Computed values

With r²SCAN+D3(BJ), we obtain for CdCl2 [R-3m] a CBM effective mass of 0.38 m0. With SevenNet-0 (machine-learned potential), we obtain for an atomically thin sheet of Zr2TiSnS5Se3 a mixing enthalpy ΔH_mix with respect to Zr2Sn2S5Se3 and Zr2Ti2S5Se3 in the same 2D structure of -2.166 meV per atom. Calculations on a W_Ta center in TaNb2N3 [Amm2] (W doping level: 11.1%) with DFT (PBE) yield an a-axis lattice constant of 2.885 Å, a lattice constant b of 2.955 Å, a lattice parameter c of 15.36 Å, an average bond length at the dopant site (6 nearest neighbors) of 2.204 Å and a ΔV_atom/V_atom of -0.278 %. Calculations on PdAuIn4Sb4 [C222] with DFT (LDA) (remark: doubtful) yield a near-Fermi-level density of states (DOS, window half-width ≈ 0.2 eV) of 0.446 states/eV per atom. Calculations on a neutral V_Ti center in TiC [R-3m] (+3% biaxial strain in the (111) plane, 32-atom supercell) with DFT (PBEsol) yield a near-Fermi-level density of states (DOS, window half-width ≈ 0.4 eV) of 0.244 states/eV per atom. With DFT (PBEsol), we obtain for an atomically thin sheet of Sb2Se2Te (-1.6% in-plane biaxial strain) (remark: doubtful) an EA of 4.4 eV. In experiments on TiO2 (rutile, P42/mnm), the electron affinity is 4 eV. With DFT (LDA), we obtain for the (110) rutile TiO2 surface [P4_2/mnm] (9.7 Å thick film) an EA of 6.4 eV. Calculations on the (010) PdNiSi2 surface [Pmn2_1] (5.4 Å thick film) with vdW-DF2 yield a workfunction of 4.9 eV. With DFT (PBE), we obtain for a neutral V_Ta center (site 1 of 3) in Ta3NbSi4C8 [P3m1] (calculated in a cell of 48 atoms) an average outward relaxation of the first-neighbor shell around the defect of 0.084 Å and a maximum atomic displacement in the host lattice of 0.136 Å. Calculations on a (001) film of WGeSi (about 12 Å thick ({110} on the underlying tetragonal axes), with Ta for the outermost Ge) with DFT (PBE) yield a calculated band gap of 0.0 eV. With r²SCAN+SOC, we obtain for the (0001) ThCd3 surface [P6_3/mmc] (9.8 Å thick film) a workfunction of 3.6 eV. With PET-OMat-S (machine-learned potential), we obtain for Hg4SeTe2S [Pm] a formation energy of -0.1 eV atom⁻¹. With DFT (PBEsol), we obtain for a Mn_Zn center (site 2 of 2) in MgCdZn4O6 [Pmm2] (1/8 substitution) a ΔE_sub of 0.4 eV. Calculations on a Sn_Sb center in a sheet of AlSb (1/18 substitution) with DFT (PBEsol) yield a near-Fermi-level density of states (DOS, window half-width ≈ 0.4 eV) of 0.505 states/eV per atom. With DFT (PBEsol), we obtain for the (100) YCuCoP2 surface [I-4m2] (5.8 Å thick film) a workfunction of 4.3 eV. With DFT (LDA), we obtain for a Ga_Al center in AlBNP [P3m1] (1/9 substitution) (remark: doubtful: it includes the strain energy of another functional's geometry) a ΔE_sub of 1.6 eV.